DFT results

We ran PBE+U on Tb2MnSbO7 [Imma] and found that its unit-cell parameter a is 7.148 angstrom, its lattice parameter b is 7.492 angstrom and its lattice parameter c is 10.37 angstrom. We ran SevenNet-l3i5 (machine-learned potential) on Ta2O5 [Pbam] (under biaxial strain of -3% in the (001) plane, other dimensions fixed) and found that its strain-induced change in total energy is 4.987 meV/atom and its avg. in-plane stress (+ = tension) is -2.250 GPa. When NiPS3 [C2/m] ((001) biaxial strain, ε = +1%) is calculated with PBE+D3(BJ), the net magnetic moment μ is 0.0 μB per atom. We ran PET-OMAD-S (machine-learned potential) on argutite (GeO2) ((001) biaxial strain, ε = -1.2%) and found that its strain-induced change in total energy is 3.207 meV/atom and its avg. in-plane stress (+ = tension) is -4.680 GPa. We ran PBE on Pb2TiZrO6 [Fm-3m] and found that its bulk modulus is 165 GPa. Experiment gives PbZr0.5Ti0.5O3 (alloy) a bulk modulus of 76 GPa (ceramic, sample possibly porous). We ran PBE on Cr4OSe3Cl4 [Pmm2] and found that its maximum site-projected spin moment is 3.467 μ_B. We ran PBEsol on CoAgAl2 [P4/mmm] (under biaxial strain of -3% in the (001) plane, other dimensions fixed) (remark: without LO-TO splitting) and found that its highest Γ-point phonon frequency is 370 1/cm. We ran PBE+D3(BJ) on ZnSe [P63/mmc] and found that its ΔEf is -0.4 eV per atom. Experiment gives ZnSe (F-43m) a formation enthalpy of -38 kcal/mol (298 K). When Ti3SiC4 [P-43m] is calculated with PBE, the ΔEf is -0.1 eV per atom. When SrMnSi2O6 [C2/c] is calculated with PBE+U, the ΔEf is -3.1 eV per atom. When luzonite AlGa3As4 [P-43m] is calculated with revTPSS, the calculated bandgap is 1.0 eV. Experiment gives Ga0.75Al0.25As (alloy, F-43m) a band gap of 1.81 eV (film, 300 K, direct, reflectivity). When CoSi [Pm-3m] (lattice parameters set to RuSi values) is calculated with LDA, the net magnetic moment μ is 0.3 μB per atom. When Na3AuCl4 [I4/mmm] is calculated with PET-OMat-S (machine-learned potential) (remark: without LO-TO splitting), the highest Γ-point phonon frequency is 194 1/cm. We ran r2SCAN on YSc3GaN5 [R3m] and found that its V/N is 12 Å³ per atom. We ran PBEsol on CdFeSe2 [Cm] (+1.5% shear strain between [001] and [010]) and found that its net magnetic moment μ is 0.0 μB per atom. We ran r2SCAN on Li2MnO2F [Cc] ((001) biaxial strain, ε = -2%) and found that its maximum site-projected spin moment is 3.318 μ_B.